| Formula | Case | Method | Remark | Harmonic wavenumber [1/cm] |
|---|---|---|---|---|
| (101)-oriented alpha-cristobalite SiO2 with 4.9 Q3 Si-OH surface sites per nm² | band of the bend of OH bonded to Si (mixed with the Si-O stretch of OH bonded to Si; motion of the slab's own bonds; the higher in wavenumber of 2 such; one mode per cell) at the reacting site before the step Ga-O-H* + HfCl4 → Ga-O-HfCl3* + HCl (earlier: GaMe3 binds at O-H and loses Me as CH4, then H2O replaces the grafted group's Me with OH, releasing CH4 (twice)), cell area 1.6 nm² | r2SCAN+rVV10 | such values missed their lab check in r2SCAN+rVV10 | 915 |